Simulation summary

restructured low-cristobalite SiO₂(101) carrying NH₂, after uptake of 4.9 HCl nm⁻², cell area 1.63 nm² / r²SCAN+rVV10 (remark: from a provisional projection; the surface is metastable, as it has a lower form) / ICOHP(Cl-Si), mean for added Cl bonded to 1 Si -8.09 eV / mean chlorine–silicon bond order (ICOBI) for added chlorine bound to 1 Si 0.89